First-principles data

[OFR2] RhGaSb (space group F4̄3m), neutral V_Sb, vs. pure elements, 24 atoms/cell (remark: doubtful: it includes the strain energy of another functional's geometry): E_form = 2.39 eV
[PBEsol] Ti₆PdIn (space group Pm3̄), neutral Ti_Pd, vs. pure elements, 32 atoms/cell: E_form = 2.24 eV
[r²SCAN+rVV10] TiMo₃Se₇Te (space group P1), neutral Oᵢ, vs. pure elements, 24 atoms/cell: E_form = -1.44 eV
[SevenNet-0 (machine-learned potential)] TaRh2Ni (space group P4/mmm), neutral Rh vacancy, 32-atom cell, from the pure elements: E_form = 2.08 eV